an independent-particle absorption spectrum (r2SCAN, shifted to HSE06's gap) predicts that rhombohedral LaAlO3 (No. 167) (remark: by direct transitions alone, 0.50 eV above the indirect gap) has a photon energy at which the absorption coefficient reaches 1 μm⁻¹ of 5.81 eV.

r2SCAN+rVV10 gives tetragonal Rb2CaH4 (No. 139) a maximum Brillouin figure of merit n⁷p²/(ρv) of 86.0 10⁻⁹ m² s/kg, a mean refractive index change per unit pressure of 14.29 10⁻³ per GPa, a largest stress-optical coefficient of 4.26 per TPa and a highest AO figure of merit for longitudinal acoustic waves of 2.82 10⁻¹⁵ s³/kg.